| crystal | symmetry | case | theory | result |
|---|---|---|---|---|
| trigonal HfPt3Se6Te2 | #156 | - | rev-vdW-DF2 | D(E) averaged from about 0.4 eV below to about 0.4 eV above EF 0.282 states/eV per atom |
| tetragonal Mn2CuGe | #123 | neutral manganese antisite on the germanium site, 32-atom cell, from the pure elements | DFT-r2SCAN | E_f 1.09 eV |
| trigonal TiVN | #156 | neutral titanium-site vacancy, 27-atom cell | r2SCAN+rVV10 | D(E) averaged from about 0.4 eV below to about 0.4 eV above EF 0.550 states/eV per atom |
| tetragonal Mn5NiS8 | #119 | titanium-on-manganese substitution (6-fold site), 1 in 10 | DFT-PBEsol | unit-cell parameter a 6.744 Å; cell parameter along the c axis 9.528 Å; average distance from the dopant site to its 6 nearest neighbors 2.411 Å; relative change in volume per atom 1.644 % |